First-principles data

## V6Mo2Mn [C2/m], (010) surface, 8.5 Å film
MS-B86bl results
D(E) averaged from about 0.2 eV below to about 0.2 eV above EF: 1.028 states/eV per atom

## CV2 [P-3m1], Y substituting for V, 1 in 18
PBEsol results
ΔE_sub: 2.85 eV

## cubic intermetallic VIr3 [Pm-3m], Mn on the Ir site, site fraction 1/24
PBEsol results
D(E) averaged from about 0.4 eV below to about 0.4 eV above EF: 0.665 states/eV per atom
spin polarisation near the Fermi level: -5.82 %
net μ_spin per cell: 1.483 μB
maximum local spin moment: 1.788 μB

## rhombohedral potassium scandium thallium iodide (K2ScTlI6) [R3], Se on the I site (site 2 of 2), site fraction 1/24
LDA results
remark: doubtful: it includes the strain energy of another functional's geometry
ΔE_sub: 2.14 eV

## CsKCdSn [Amm2]
r2SCAN+D3(BJ)-ATM results
computed largest energy gap near the Fermi level: 0.283 eV
computed E_gap (HOMO-LUMO): 0.283 eV

## hexagonal lanthanum zinc silicide (LaZnSi) [P-6m2], (11-20) facet, film thickness 10.4 Å
r2SCAN+SOC results
computed Eg: 0.00 eV

## Re2SSeTe2, Po on the S site in a sheet, site fraction 1/6
HISS results
remark: doubtful: the cell isn't fully relaxed
ionization potential (IP): 5.69 eV

## tetragonal intermetallic Ru2IrCuAl2(101) [P4/mmm], film thickness 8.4 Å
PBEsol results
workfunction: 4.34 eV